Calculated properties

HfSnPb intermetallic (Amm2), 1 + 1 superlattice
functional: r²SCAN
average distance from Pb to its 12 nearest neighbors: 3.269 angstrom

NiAuAg₂ intermetallic (R3m)
functional: GGA-PBEsol
calculated VBM–CBM gap: 0.0 eV

Ti₅V intermetallic (P6̄2m)
functional: GGA-PBEsol
average volume per atom: 16 Å³ per atom

BSiGeAs (P4̄), 2 + 2 superlattice
functional: PET-MAD-S 1.6 (machine-learned potential)
elastic Debye temperature θD: 496.1 K

ordered Sr₀.₅Ca₀.₅AuBi (P3m1), 2 + 2 superlattice
functional: OFR2
remark: doubtful: it includes the strain energy of another functional's geometry
formation enthalpy: -0.7 eV atom⁻¹

ordered In₀.₅Ga₀.₅P (P3m1), 3 + 3 superlattice
functional: GFN1-xTB (tight binding)
elastic Debye temperature θD: 314.5 K

NaScS₂ (sodium scandium sulfide) (P3m1)
functional: GGA-PBEsol
directionally averaged hole effective mass (harmonic mean): 0.495 mₑ
median of the optical transition energies: 4.921 eV

PdPtTe₂ (palladium platinum telluride) (P3̄m1), 1 + 1 superlattice
functional: SevenNet-l3i5 (machine-learned potential)
Hill shear modulus: 11.48 GPa
VRH Young's modulus: 33.17 GPa
highest Γ-point phonon frequency of the simulation cell: 124.5 cm⁻¹
polycrystalline Poisson's ratio ν (Hill average): 0.445
vL (polycrystal): 3.345 km/s
transverse elastic wave velocity in the polycrystal: 1.053 km/s

ordered Ta₀.₅Nb₀.₅Al₃ (P4/mmm), 1 + 1 superlattice
functional: r²SCAN
density: 5.761 g/cm^3
average nearest-neighbor distance ⟨dNN⟩: 2.712 angstrom
cell parameter a: 3.835 angstrom
c-axis lattice parameter: 8.541 angstrom
average distance from Ta to its 12 nearest neighbors: 2.813 angstrom
average distance from Nb to its 12 nearest neighbors: 2.821 angstrom

Ba₂Sr₂AgAuO₄F₂ (Cm), 2 + 2 superlattice
functional: r²SCAN
remark: doubtful
directionally averaged hole effective mass (harmonic mean): 6.278 mₑ

V₄Cr intermetallic (R3̄m)
functional: r²SCAN
formation enthalpy: 0.0 eV atom⁻¹

Ti4Sn2CP (P-6m2), 2 + 2 superlattice
functional: OFR2
DOS within ~0.4 eV of EF: 0.605 states/eV per atom

WPd₂Cd intermetallic (R3̄m)
functional: OFR2
DOS within ~0.4 eV of EF: 0.752 states/eV per atom

Y₂H₂ClI₃ (P3m1)
functional: DFT-LDA
calculated VBM–CBM gap: 2.8 eV

ordered ZnSe₀.₅S₀.₅ (P4̄m2), 4 + 4 superlattice
functional: r²SCAN
average volume per atom: 21 Å³ per atom

ordered Cu₃Si₀.₅Ge₀.₅ (Pmm2), 1 + 1 superlattice
functional: GGA-PBEsol
DOS within ~0.4 eV of EF: 0.267 states/eV per atom

VPdPt (Pmmm), 1 + 1 superlattice
functional: r²SCAN
calculated VBM–CBM gap: 0.0 eV

K₂FeRuO₆ (potassium iron ruthenium oxide) (Fm3̄m), 1 + 1 superlattice
functional: r²SCAN
remark: doubtful
DOS within ~0.4 eV of EF: 0.330 states/eV per atom
spin polarisation near the Fermi level: -44.17 %
max. atomic spin moment ms: 3.993 μ_B

TaRuCoPt (Pmmm)
functional: GGA-PBEsol
DOS within ~0.4 eV of EF: 0.781 states/eV per atom

RhPt2AlGa (Cmmm), 1 + 1 superlattice
functional: r²SCAN
remark: doubtful: the k-mesh, or the interpolation on it, may be too coarse
DOS within ~0.4 eV of EF: 0.271 states/eV per atom

ZrCrV4C2 (C2/m), 2 + 2 superlattice
functional: r²SCAN
DOS within ~0.4 eV of EF: 0.631 states/eV per atom

ordered Mo₀.₅W₀.₅Al₅ (P312), 1 + 1 superlattice
functional: BLYP
average volume per atom: 16 Å³ per atom

Sc₂AsBi (R3̄m)
functional: PET-OMat-S (machine-learned potential)
bulk modulus: 69 GPa

BaPt₂Cu₂Au intermetallic (Cccm)
functional: HSE
calculated VBM–CBM gap: 0.0 eV